Calculations on the ionizing electron–W(CO)5(OH2) collision in the gas phase that yields the W(CO)5 cation, a neutral H2O fragment and 2 free electrons with PBE0-D3(BJ)//ωB97X-D3(BJ) (remark: not checked against measurements) yield a thermochemical threshold energy at 0 K of 9.24 eV. Calculations on the gas-phase dissociative ionization e⁻ + SnH2(OMe2) → SnH2 + Me2O⁺ + 2 e⁻ with ωB97M-V//ωB97X-D3(BJ) (remark: not checked against measurements) yield a thermochemical threshold energy at 0 K of 10.38 eV. With PBE0-D3(BJ)//ωB97X-D3(BJ), we obtain for the gas-phase ion-pair formation e⁻ + SiH2(NEtMe) → SiH2⁻ + NEtMe⁺ (rearranged) + e⁻ (remark: not checked against measurements) a thermochemical threshold energy at 0 K of 7.07 eV. With ωB97M-V//ωB97X-D3(BJ), we obtain for electron-attachment-induced dissociation of gaseous BH3(py) into BH2(py) and a free H⁻ ion (py: pyridine) (remark: not checked against measurements) a thermochemical threshold energy at 0 K of 2.21 eV. With CCSD(T)//ωB97X-D3(BJ), we obtain for the gas-phase ion-pair formation e⁻ + AsH(NH2) → As(NH2)⁺ + H⁻ + e⁻ (remark: not checked against measurements) a thermochemical threshold energy at 0 K of 9.65 eV. Calculations on the gas-phase dissociative ionization e⁻ + ZrMeF3 → ZrMeF2⁺ + F + 2 e⁻ with r2SCAN-D4//ωB97X-D3(BJ) (remark: not checked against measurements) yield a thermochemical threshold energy at 0 K of 14.04 eV. Calculations on the gas-phase dissociative ionization e⁻ + Nb(NtBu)F2 → NbF2⁺ + NtBu + 2 e⁻ with PBE0-D3(BJ)//ωB97X-D3(BJ) (remark: not checked against measurements) yield a thermochemical threshold energy at 0 K of 13.15 eV. With ωB97M-V//ωB97X-D3(BJ), we obtain for dissociative electron ionisation of isolated Ta(SiCl3)Cl4 (products: TaCl4, SiCl3⁺, 2 e⁻) (remark: not checked against measurements) a thermochemical threshold energy at 0 K of 9.68 eV. With PBE0-D3(BJ)//ωB97X-D3(BJ), we obtain for the gas-phase dissociative ionization e⁻ + ScF2 → ScF⁺ + F + 2 e⁻ (remark: not checked against measurements) a thermochemical threshold energy at 0 K of 12.86 eV. With PBE0-D3(BJ)//ωB97X-D3(BJ), we obtain for the ionizing electron–MnBr(CO) collision in the gas phase that yields the MnBr cation, a neutral CO fragment and 2 free electrons (remark: not checked against measurements) a thermochemical threshold energy at 0 K of 8.49 eV. With B2GP-PLYP-D3(BJ)//ωB97X-D3(BJ), we obtain for the gas-phase dissociative ionization e⁻ + RuI(CO)3 → Ru(CO)3 + I⁺ + 2 e⁻ (remark: not checked against measurements; includes a large, rough spin-orbit shift) a thermochemical threshold energy at 0 K of 12.60 eV. Calculations on the gas-phase dissociative ionization e⁻ + tBuCHO → tBu⁺ + HCO + 2 e⁻ (parent molecule: 2,2-dimethylpropanal) with B2GP-PLYP-D3(BJ)//ωB97X-D3(BJ) (remark: this method's mean absolute error is over its lab check's limit) yield a thermochemical threshold energy at 0 K of 10.02 eV. Calculations on the gas-phase dissociative ionization e⁻ + SbH2(NH2) → SbH(NH2) + H⁺ + 2 e⁻ with ωB97M-V//ωB97X-D3(BJ) (remark: not checked against measurements) yield a thermochemical threshold energy at 0 K of 16.12 eV. Calculations on dissociative electron attachment to gas-phase Si(SiCl3)Cl2 yielding Cl⁻ and Si(SiCl3)Cl with r2SCAN-D4//ωB97X-D3(BJ) (remark: not checked against measurements) yield a thermochemical threshold energy at 0 K of 0.18 eV. Calculations on the gas-phase ion-pair formation e⁻ + SeMe(SiH3) → Se(SiH3)⁻ + CH3⁺ + e⁻ with B2GP-PLYP-D3(BJ)//ωB97X-D3(BJ) (remark: not checked against measurements) yield a thermochemical threshold energy at 0 K of 9.77 eV. With CCSD(T)//ωB97X-D3(BJ), we obtain for dissociative electron ionisation of isolated CH2FCN (products: CH2F, CN⁺, 2 e⁻) (parent molecule: fluoroacetonitrile) a thermochemical threshold energy at 0 K of 18.91 eV.